According to HSE06, Pd3Cu3Au2 (space group Cmmm) (+2% biaxial strain in the (001) plane, other dimensions held) has a density of states within about 0.2 eV of the Fermi level of 0.239 states/eV per atom.
According to mBEEF, Cs2BiF6 (space group No. 225) (remark: doubtful: the average over energy may be far from the value at the Fermi level itself, and can even change the other way) has a density of states within about 0.2 eV of the Fermi level of 0.555 states/eV per atom.
At the r²SCAN level, SrCuSb (space group No. 129) (on the lattice of SrCuBi) shows a density of states within about 0.2 eV of the Fermi level of 0.108 states/eV per atom.
According to SOGGA, TaAlCo3Cu (space group No. 160) has a density of states within about 0.2 eV of the Fermi level of 1.218 states/eV per atom, a spin polarisation near the Fermi level of -42.13 % and a largest spin moment on one atom of 0.532 μB.
According to r2SCAN+SOC, Fe2P-type Pd2Si (-2% biaxial strain in the (11-20) plane) has a density of states within about 0.2 eV of the Fermi level of 0.195 states/eV per atom.
At the M06-SX level, Sc4ZrCd5 (space group No. 123) shows a density of states within about 0.2 eV of the Fermi level of 0.380 states/eV per atom.
At the r²SCAN level, HfTi2Se6 (space group C2/m) (-2.4% biaxial strain in the (001) plane) shows a density of states within about 0.2 eV of the Fermi level of 0.074 states/eV per atom, an energy relative to the unstrained cell of 7.152 meV/atom and a mean in-plane stress, positive in tension of -1.917 GPa.
According to r2SCAN+rVV10, ScMn2Al4 (space group No. 139) (on the lattice of ScMn2Ga4) has a density of states within about 0.2 eV of the Fermi level of 0.454 states/eV per atom, a spin polarisation near the Fermi level of -28.09 % and a largest spin moment on one atom of 2.928 μB.